Task: estimate the DFT (PBEsol) result for MgTiInC [P-6m2] (using the MgZrInC cell parameters).
Answer: density of states within about 0.2 eV of the Fermi energy 0.362 states/eV per atom

Task: estimate the PBE+rVV10L result for ZrTaNb2N4 [R-3m].
Answer: density of states within about 0.2 eV of the Fermi energy 0.393 states/eV per atom

Task: estimate the DFT (PBEsol) result for Zn4ZrP2Sb2 [P4/mmm].
Answer: density of states within about 0.2 eV of the Fermi energy 0.239 states/eV per atom

Task: estimate the r2SCAN meta-GGA result for VMoN2 [P-3m1] (under biaxial strain of +3% in the (0001) plane).
Answer: density of states within about 0.2 eV of the Fermi energy 0.508 states/eV per atom, Fermi velocity averaged over the Fermi surface 4.466 10⁵ m/s, ΔE vs. the undeformed cell 34.09 meV/atom and average in-plane normal stress (+ tensile, − compressive) 18.60 GPa